| compound | symmetry | theory | average volume per atom [Å^3/atom] |
|---|---|---|---|
| manganese mononitride | P63/mmc, #194 | r2SCAN+rVV10 | 9.2 |